DFT results

Experimentally, Mn3O4 (I41/amd) has a bulk modulus of 137.4 GPa. Within r²SCAN+U, Mn3O4 (space group I41/amd) is found to have a first-order pressure coefficient of the electronic gap of -16.2 meV/GPa, a calculated volume deformation potential of the band gap aV of 2.27 eV, a calculated volume deformation potential of the minimum direct band gap of 2.23 eV, a volume dependence of the magnetic moment, ∂ln m/∂ln V of 0.19 and a bulk modulus of elasticity of 140 GPa.

FeAl5 (space group Pmma) was studied in DFT-r2SCAN, where its avg. Bader vol. (Fe) equals 28.1 Å3 and its avg. Bader vol. (Al) equals 12.5 Å3.

Within DFT-r2SCAN, Rh2TiGa (space group Fm-3m) is found to have an electronic DOS at the Fermi energy of 0.73 per eV per atom.

Within DFT-r2SCAN, the 151Eu Mössbauer spectrum of CsEuW2O8 (space group C2/c) is found to have a Eu Mössbauer shift δ (w.r.t. EuF3) of 1.0 mm/s.

Tc(SeO3)2 (space group P21/c) was studied in DFT-r2SCAN, where its calculated VBM–CBM gap equals 1.72 eV.

Within DFT-r2SCAN, Pd2PtZn5 (space group I4/mmm) is found to have a reflectance at a wavelength of 450 nm of 47 %, a reflectance at a wavelength of 550 nm of 68 %, a reflectance at a wavelength of 633 nm of 77 % and a reflectance at a wavelength of 650 nm of 79 %.

HfNbPt4 (space group C2/m) was studied in DFT-r2SCAN, where its CIE 1976 lightness equals 75, its a* value equals -2, its b* value equals -2 and its C*ab equals 3.

CaGa3Ge (space group Cm) was studied in DFT-r2SCAN, where its unscreened Drude plasma energy equals 4.65 eV, its minimum unscreened plasma energy over polarizations equals 3.06 eV, its energy of the lowest-lying plasmon equals 13.37 eV, its solar absorptance of an opaque sample equals 40 %, its luminous transmittance of a 10 nm thick film equals 14 % and its hyperbolic bandwidth equals 0.04 eV.

ZrBr2 (space group R3m) was studied in r²SCAN+rVV10, where its effective hole mass parallel to the ab plane equals 0.45 m_0.

Within DFT-HSE06, ZnVO3 (space group Cmcm) is found to have a calculated VBM–CBM gap of 3.89 eV.

CaYPd5Ge2 (space group P4/mmm) was studied in DFT-r2SCAN, where its plasma frequency equals 4.33 eV, its square root of the mean-square Fermi velocity equals 5.00 ×10⁵ m/s, its product of electrical resistivity ρ and carrier mean free path λ equals 14.4 ×10⁻¹⁶ Ω m², its minimum plasma frequency equals 4.32 eV, its plasma frequency along the direction where it is highest equals 4.34 eV and its product of resistivity and electron mean free path along the most favourable axis equals 13.8 ×10⁻¹⁶ Ω m².

Zr3Cu3Al2 (space group P63/mcm) was studied in DFT-r2SCAN, where its mean Bader effective charge QB of Zr equals 1.15 e, its mean Bader effective charge QB of Cu equals -1.57 e and its mean Bader effective charge QB of Al equals 0.63 e.

Hg2SiF8 (space group C2/m) was studied in r²SCAN shifted to the HSE06 gap, where its photon energy at which the direct absorption coefficient reaches 1 μm⁻¹ equals 4.55 eV, its calculated absorption onset energy minus bandgap equals 0.72 eV, its photon energy at which the direct absorption coefficient reaches 10 μm⁻¹ equals 5.39 eV, its direct optical absorption coefficient α at λ = 589 nm equals 0.00 per μm and its maximum theoretical PV efficiency for a 0.5-micrometer-thick absorber (direct absorption only) equals 0.0 %.

C16H16N2O4S (space group P21) was studied in r²SCAN + spin-orbit coupling, where its magnitude of the valence-band spin splitting equals 0.00 meV and its energy separation of the spin-split conduction bands equals 0.00 meV.

La5Pt2O12 (space group C2/m) was studied in DFT-r2SCAN, where its plasma frequency equals 0.72 eV, its square root of the mean-square Fermi velocity equals 0.97 ×10⁵ m/s, its product of electrical resistivity ρ and carrier mean free path λ equals 97.9 ×10⁻¹⁶ Ω m², its minimum plasma frequency equals 0.24 eV, its plasma frequency along the direction where it is highest equals 1.10 eV and its product of resistivity and electron mean free path along the most favourable axis equals 43.4 ×10⁻¹⁶ Ω m².

Within r²SCAN+rVV10, Hg2Sn3S8 (space group C2/m) is found to have a b-axis hole mass mh,b of 0.36 m_0, an effective mass of holes at 6° to the ab-plane normal of 1.4 m_0 and a mh at 6° to [100] of 3.2 m_0.

When WTe2 (1T') is measured, the band gap is 0.06 eV (monolayer, film, epitaxial, approximate, spin-orbit gap, STS and ARPES). tungsten ditelluride (space group C2/m) was studied in r²SCAN+rVV10, where its calculated VBM–CBM gap equals 0.00 eV.

Within r²SCAN+rVV10, C16H16N2 (space group Cc) is found to have a carbon 2p occupation number per atom of 2.8, a centroid of the occupied C 2p PDOS (E_VBM = 0) of -5.42 eV, a hydrogen 1s occupation number per atom of 0.7, a centroid of the occupied H 1s PDOS (E_VBM = 0) of -6.21 eV, a nitrogen 2p occupation number per atom of 3.2 and a centroid of the occupied N 2p PDOS (E_VBM = 0) of -5.19 eV.

K3ReF8 (space group P63mc) was studied in DFT-HSE06, where its calculated VBM–CBM gap equals 3.72 eV.

SrPd2SnBi (space group P4/nmm) was studied in DFT-r2SCAN, where its density equals 8.61 g/cm^3.

Within r²SCAN+rVV10, Ba4CaTe5 (space group R-3m) is found to have a formation energy from the elements of -2.06 eV atom⁻¹.

Y3Ga2Sn3 (space group Cmcm) was studied in DFT-r2SCAN, where its principal EFG component Vzz at the Ga site equals 4.66 ×10²¹ V/m², its electric field gradient asymmetry η at the gallium nucleus equals 0.88, its abs(CQ) for Ga equals 19.3 MHz and its frequency of the uppermost Ga NQR line equals 10.8 MHz.

Within DFT-r2SCAN, Fr3PaF8 (space group I4/mmm) is found to have an E_hull of 0.0 meV atom⁻¹, a density of 6.19 g/cm^3 and a ΔEf with SOC of -3.598 eV atom⁻¹.

In experiments on WSi2 (hexagonal, P6222), the band gap is 0.4 eV (film, resistivity vs temperature). Within r²SCAN + spin-orbit coupling, hexagonal tungsten disilicide is found to have a r2SCAN+SOC band gap of 0.10 eV.